Computed values

r2SCAN+D3(BJ) gives Au3Te6BrCl2 (P1) an average volume per atom of 28.8 Å^3/atom.
r²SCAN gives Cu₃AgSb₄ (Cm) an electronic density of states near the Fermi level (within about 0.4 eV) of 0.404 states/eV per atom.
SevenNet-l3i5 (machine-learned potential) predicts that a (110) slab of TiNbMoZn (P4mm) (6.9 Å film) has a γ_surf of 1.68 J/m².
PET-OMAD-S (machine-learned potential) gives the (100) surface of CaPdAgSi2 (I-4m2) (8.4 Å film) a γ_surf of 1.13 J/m².